Computed values

LiYbYWO₆ [P2₁, #4]
functional: r2SCAN
ρ: 7.95 g/cc
energy relative to the most stable decomposition products: 16 meV atom⁻¹
cohesive energy Ec: 6.31 eV/atom

Sr₃Zr₂O₅S₂ [Cmc2₁, #36]
functional: the study of doping limits (r²SCAN, against HSE06's band edges)
p-type pinning level E_pin − E_VBM: 0.67 eV
n-type Fermi-level pinning position below the conduction band edge: 0.03 eV